Compound, Symmetry, Theory, Net moment [μB per atom]
sodium iron selenide (NaFeSe2), C2221, GGA-PBEsol, 0.00